DFT results

Crystal & Space group & Case & Functional & Remark & Result & expt. \\
\hline
amorphous InGaZnO$_4$ with a low mass density of 4.75 g cm⁻³ & - & O atom (bonded to 1 In and 2 Ga; 3.73 Å from the defect) at an O vacancy holding two H (charge 0; as two H on metals; the missing O was bonded to 2 In, 1 Ga and 1 Zn; nearest metals In at 2.0 Å, Ga at 2.3 Å, In at 2.5 Å, Zn at 2.5 Å and Zn at 3.4 Å) & HSE06 on r2SCAN geometries & such values missed their lab check; a learned potential made the glass & C_Q(¹⁷O) 5.05 MHz & - \\
polar orthorhombic (Pca21) HfO2 with In on 12.5% of the cation sites and compensating vacancies on 3.12% of the O sites & - & stress-free, one quasi-random Hf28In4O62 cell, uniform polarization reversal with oxygen crossing the cation planes, through Pbcm & r²SCAN & the same calculation in r2SCAN+rVV10 missed its lab check; real films switch at far lower fields & ideal coercive field from the steepest point of the switching energy profile, forward 17.6 MV/cm; E$_c$,int from the path's maximum slope, backward direction 17.9 MV/cm & - \\
Nb(110) with 3.3 Br/nm² on the terrace & - & etch step *NbBr + *Br → NbBr2(g) (the Nb is an adatom, and takes Br from the terrace), 1.23 nm² cell & r2SCAN+rVV10 & not checked against measurements & activation barrier 0.01 eV; barrier for the reverse step, starting from the adsorbed products 0.15 eV & - \\
La-doped monoclinic ZrO$_2$ (P21/c) with La on 6.25% of cation sites and charge-compensating vacancies on 1.56% of O sites & - & clamped to the polar phase's (111) plane at +2% biaxial strain, in its own lowest orientation, one quasi-random Zr30La2O63 cell & r2SCAN+rVV10 & - & crystal volume per cation-sublattice site 34.60 Å3; average biaxial film stress σ$_f$ (compressive negative) -1.4 GPa & - \\
fluorine substituting for oxygen in amorphous Ga$_2$O$_3$ & - & at an O site originally bonded to Ga at 1.83 Å, Ga at 1.90 Å, Ga at 1.93 Å, Fermi level at the conduction band minimum, against ½F2 and ½O2 & DD-PBE0 & a learned potential made the glass; not checked against measurements; one site in one model; includes a lasting rearrangement of the glass & defect formation energy, q = -1 0.09 eV & - \\
Si2N2O & Cmc21 & vacancy of Si next to interstitial H, charge -2, spin 1/2, about C1 symmetry, nucleus: N with 2 Si at 1.69 to 1.70 Å, with the most spin & HSE & - & ¹⁴N Fermi contact hyperfine constant 40.1 MHz; dipolar hyperfine coupling T of ¹⁴N (A∥ = A$_{iso}$ + 2T) 36.9 MHz; C$_Q$(¹⁴N) 5.13 MHz; quadrupole asymmetry parameter 0.64; spin density integrated over the atom's Voronoi cell 0.787 electrons; s contribution to the site's PAW-sphere spin magnetisation 0.024 electrons & - \\
monoclinic (P21/c) ZrO2 with Ga on 6.25% of the cation sites and Ta on 6.25% of the cation sites & - & stress-free, one quasi-random Zr28Ga2Ta2O64 cell & LDA & not checked against measurements & ⟨ε$_∞$⟩ 5.32 & - \\
half-Heusler MgNiBi & - & - & r²SCAN & - & cell parameter a 6.200 angstrom & a = 6.162 Å (MgAgAs type) \\
gas-phase dissociative electron attachment e⁻ + ZrF4(NCMe) → ZrF3(NCMe) + F⁻ & - & NCMe: acetonitrile & r2SCAN-D4//ωB97X-D3(BJ) & not checked against measurements & thermodynamic threshold energy at 0 K 3.38 eV & - \\
a-SiO$_2$ (4.1 Si-CH$_3$/nm²) & - & reaction Hf(MeCp)2Me(OMe) → Hf(MeCp)2(OMe)* + Me* (opening one of the surface's Si-O bonds; Hf(MeCp)2Me(OMe) = methoxo(methyl)bis(methylcyclopentadienyl)hafnium), 1.45 nm² cell & ωB97M-V//r2SCAN+rVV10 & not checked against measurements; may include the release of crowding strain; one patch of a glass that a learned potential made; the slab may have a lower form & energy change from isolated reactants to adsorbed products, surface annealed -1.12 eV & - \\
two-atom system of uncharged Ar and Sn in free space & - & lowest electronic state found, positive if the Sn end is positive & scalar-relativistic r2SCAN & - & dipole at 0.6 Å internuclear separation -2.52 D; dipole at 0.7 Å internuclear separation -2.02 D; dipole at 0.8 Å internuclear separation -1.70 D; dipole at 0.9 Å internuclear separation -2.17 D; dipole at 1 Å internuclear separation -2.98 D; dipole at 1.1 Å internuclear separation -3.80 D & - \\
aqueous cleavage of the Ga-O bond of Ga(OH)2(H2O)-OIn(OH)2(H2O) (a cluster model of an oxide of In, Ga, Zn or Sn, such as IGZO or ITO) by HF2⁻ & - & 3 further explicit waters, etchant at 1 mol/L, a path on which the metal first binds the new group & ωB97M-V/C-PCM//B3LYP-D4 & this method missed its lab check; rough, as its top isn't a saddle; the metal has fewer neighbors than in many solids, so may react far more easily than its film; the metal may hold too few waters; ωB97M-V's barriers on metals are below measured ones; forms with a further bridge, which can be much lower, were left out & largest free energy barrier at 25 °C measured from the reactants or any preceding minimum 12.5 kJ/mol; log10(k$_{Eyring}$/s⁻¹) per bond at 25 °C with 1 mol/L etchant 10.6 & - \\
BCl$_3$ on 2×1-reconstructed Si$_{0.5}$Ge$_{0.5}$(100) with both atoms of each dimer capped by one Cl & - & coverage 0.82 per nm², intact & r2SCAN+rVV10 & one random arrangement of the alloy & total Bader charge summed over the adsorbate atoms, net of nuclear charge 0.00 e; adsorbate-induced shift of the vacuum level 0.04 eV & - \\
interstitial B at the Σ5 (210)[001] symmetric tilt grain boundary in L12 Al3Sc & - & one solute atom per 1.12 nm² & RPBE & not checked against measurements & minimum segregation energy over all sites, referenced to an interstitial site in bulk Al$_3$Sc (negative = attractive) -0.71 eV & - \\
silicon nitride wet-etch step in which H2O cleaves the Si-N bond of the model cluster Si(NH$_2$)$_2$F-NHSiH$_3$ in aqueous solution & - & no further explicit waters, etchant at 1 mol/L, associative path & ωB97M-V/C-PCM//B3LYP-D4 & this method missed its lab check; probably overstates the barrier, as another protonated group would leave first; ωB97M-V's Si-N barriers are far below those from measured etch rates & largest free energy barrier at 25 °C measured from the reactants or any preceding minimum 122.8 kJ/mol; log10(k$_{Eyring}$/s⁻¹) per bond at 25 °C in pure water -8.7 & - \\
monoclinic HfO2 & P21/c & C on O's site next to interstitial H, charge +3, on the O site with 3 Hf at 2.04 to 2.14 Å, atom: Hf with 6 O at 2.04 to 2.17 Å and 1 C at 2.35 Å, 2.2 Å from the defect & r2SCAN ΔSCF & such values missed their lab check, which had only other elements; the frozen core may make Hf's shifts 10 to 20% too large & Hf 4f core-level binding energy shift from the defect-free crystal 0.69 eV; initial-state Hf 4f binding-energy shift with respect to the pristine crystal 0.80 eV; final-state contribution to the Hf 4f core-level shift relative to the perfect crystal -0.11 eV & - \\
the gas-phase dissociative ionization e⁻ + TiCl(OMe) → TiCl⁺ + OCH3 + 2 e⁻ & - & - & r2SCAN-D4//ωB97X-D3(BJ) & not checked against measurements & thermodynamic threshold energy at 0 K 11.86 eV & - \\
t-ZrO$_2$ (110) slab in vacuum (P42/nmc, 6 cation layers) & - & indexed on a 3.6 × 3.6 × 5.2 Å cell, at +1.5% biaxial strain, bare, held to its symmetry & one-shot HSE06 on r2SCAN+rVV10 orbitals and geometries & not checked against measurements; keeps its phase only while its symmetry is held & specific surface energy (mean of both faces, relative to the equally strained crystal) 1.89 J/m2; energy relative to the unstrained bulk monoclinic (P21/c) phase 654.7 meV per cation & - \\
dissociative electron ionisation of an isolated ZnCl(OAc) molecule giving neutral Zn(OAc), Cl⁺ and 2 outgoing electrons & - & - & B2GP-PLYP-D3(BJ)//ωB97X-D3(BJ) & not checked against measurements & thermodynamic threshold energy at 0 K 17.26 eV & - \\
Lu$_3$Ir$_3$Ga$_8$ & Immm & r2SCAN structure, axes a < b < c & r2SCAN+SOC & - & product of bulk resistivity and electron mean free path for current along a, with constant mean free path 16.8 ×10⁻¹⁶ Ω m²; (ρ₀λ)_b, constant mean free path 22.9 ×10⁻¹⁶ Ω m²; ρ₀λ product along c (constant mean free path approximation) 42.3 ×10⁻¹⁶ Ω m²; ρ×λ figure of merit (constant mean free path, from the isotropic average of the conductivity tensor) 23.7 ×10⁻¹⁶ Ω m² & - \\
bare Ir(111) & - & C atom (bonded to H and 2 C, and to Ir of the surface; C-C 1.48 to 1.52 Å, C-surface Ir 2.12 Å; one of 3 alike) of intact adsorbed CpH, coverage 0.98 per nm² & r2SCAN on r2SCAN+rVV10 geometries & - & ground-state partial charge on C from Bader analysis -0.05 e; net Bader charge of the core-ionized carbon atom, core-hole charge included -1.05 e; screening electrons gained by the adsorbate with the core hole (Bader count, which overstates charge transfer) 0.88; initial-state ΔBE(C 1s) range across like atoms (max − min) 0.37 eV & - \\
SrTiO$_3$ in the perovskite structure with 1 La and 1 Al substituting for Sr and Ti, respectively, per 4 f.u. & - & lowest arrangement found, (001) film at -2% biaxial strain, space group P2, pseudocubic axes a ≤ b, single domain at 0 K and fixed strain & r2SCAN+rVV10 with PBEsol's Born charges and ε∞ & this method missed its lab check; for one orientation of the dopants; omits the quantum motion that keeps real SrTiO3 non-polar & ⟨ε$_s$⟩ 73.3; static ε$_r$ perpendicular to the film surface 84.1; total (electronic + ionic) dielectric constant along a 54.2; b-axis static k value 81.7; static permittivity parallel to the c axis 84.1 & - \\
gas-phase reaction [AlH2(vinyl)]2 → 2 AlH2(vinyl) & - & - & ωB97M-V//PBE0-D3(BJ) & not checked against measurements & Δ$_{diss}$H(298 K) 128.2 kJ/mol; Gibbs free energy of reaction at 298 K and 1 bar 76 kJ/mol; Gibbs free energy of reaction at 500 K and 1 bar 37 kJ/mol; Gibbs free energy of reaction at 700 K and 1 bar -2 kJ/mol & - \\
monolayer h-BN & - & etch step ClF3(g) → ClF2 (near the surface, with no covalent bond to it) + F (on 1 B), where the ClF2 is held as an anion (ClF3 breaking its Cl-F bond), 1.35 nm² cell & r2SCAN+rVV10 & not checked against measurements & E$_{ads}$ of the reactant (negative if bound) -0.42 eV; E(product) − E(separated reactants) -0.10 eV & - \\
K solute at the Σ5(310)[001] STGB in fcc Au & - & one solute atom per 0.54 nm² & r²SCAN & not checked against measurements & solute energy at the most stable free-surface site on either side of the fracture, relative to substitutional solution in bulk Au (negative = segregates) -2.70 eV & - \\
two-atom system of uncharged Cu and Lu in free space & - & lowest electronic state found, the interaction energy over the bare nuclei's repulsion & scalar-relativistic r2SCAN & not checked against measurements & screening function χ at an internuclear separation of 1.4 Å 0.000903; screening function χ at an internuclear separation of 1.5 Å 0.000585; screening function χ at an internuclear separation of 1.6 Å 0.000366; screening function χ at an internuclear separation of 1.8 Å 0.000104; screening function χ at an internuclear separation of 2 Å -4.81e-05; screening function χ at an internuclear separation of 2.2 Å -0.000138 & - \\
surface reaction CH$_3$C(CH)NC(CH$_3$)(O)O_ads → CH$_3$C(CH)NC(CH$_3$)O_ads + O_ads on single-crystal Cu(111) & - & - & harmonic transition-state theory on r2SCAN+rVV10//rev-vdW-DF2 & the same calculation in rev-vdW-DF2 missed its lab check on barriers & log10(k$_f$/s⁻¹) at 200 °C 10.8; log10(k$_f$/s⁻¹) at 300 °C 11.2; log10(k$_f$/s⁻¹) at 400 °C 11.5; log10(k$_{rev}$/s⁻¹) at 300 °C, per site at unit coverages 4.4 & - \\
reaction TaCp(CO)4(g) + 3 Al(CH3)3(g) → Al3Ta(s) + CpH(g) + 5/2 C2H4(g) + 4 CO(g) + 4 CH4(g) & - & - & CCSD(T) with measured sublimation enthalpies and rev-vdW-DF2's formation energy of the solid & - & enthalpy of reaction at 298 K 1.14 eV & - \\
amorphous 2:2:1 indium-gallium-zinc oxide & - & Ga atom (bonded to 4 O at 1.80 to 1.89 Å), defect-free, quenched sample 7 & HSE06 on r2SCAN geometries & such values missed their lab check; a learned potential made the glass & ⁷¹Ga quadrupole coupling constant (C_Q) -15.3 MHz & - \\
bare (100)-oriented silicon surface with asymmetric dimers in a primitive (2×2) pattern & - & Ti atom (bonded to 4 N, and to 2 Si of the surface) of intact adsorbed Ti(NMe2)4, coverage 0.85 per nm² & PBEsol ΔSCF on r2SCAN+rVV10 geometries & its lab check passed, but had no case like this; partly dissociated, with a bond stretched by over 18%; its calibration, in a metal, may not carry over; less sure, as electrons probably drifted into a level that the hole pulls down; less sure for a transition metal in a compound & binding energy E$_b$ of the titanium 2p3/2 level with respect to the vacuum level of the surface without adsorbates (calibrated to one measured line) 460.33 eV & - \\
gaseous SiO2 & - & name: silicon dioxide & ωB97M-V//ωB97X-D3(BJ) & - & cation relaxation energy (E$_{relaxed}$ − E$_{neutral}$ geometry) -0.15 eV; E(anion, optimized) − E(anion, neutral geometry) -0.49 eV & - \\
bare CoSi2(111), ending in a Si-Co-Si trilayer & - & surface Co atom (bonded to 7 Si, and to In of the adsorbate; 0.6 Å below the adsorbate-free surface's top heavy atom) beside reacted InCl3 (split into Cl2In (on Co and Si) and Cl (on Co and Si)), coverage 0.91 per nm² & PBEsol ΔSCF on r2SCAN+rVV10 geometries & its lab check passed, but had no case like this; its calibration, in a metal, may not carry over; other products may be lower & binding energy of the Co 2p3/2 photoemission line (zero at the Fermi level, calibrated using one measured line) 778.45 eV & - \\